1. 4H-SiC (P63mc), vacancy of Si, 4H polytype, charge -2, spin 1, on the quasi-cubic site of Si, about Cs symmetry: HSE (remark: such values missed their lab check; not fully relaxed; not corrected for spin contamination) zero-field splitting D (spin-spin part only) 1856 MHz, size of the zero-field splitting E (spin-spin part only) 150 MHz
2. carbon (C) (Fd-3m), substitutional Cl atom (ClC), charge +1, spin 1, about C2v symmetry: r2SCAN on HSE06 geometries (remark: such values missed their lab check; not corrected for spin contamination; D's sign means little) zero-field splitting D (spin-spin part only) 3828 MHz, size of the zero-field splitting E (spin-spin part only) 1084 MHz
3. alpha-quartz silicon(IV) oxide (P3221), substitutional C on the O site (CO), q = 0, S = 1, approximate C1 symmetry: PBEsol on HSE06 geometries (remark: such values missed their lab check; not corrected for spin contamination) zero-field splitting D (spin-spin part only) 21236 MHz, size of the zero-field splitting E (spin-spin part only) 167 MHz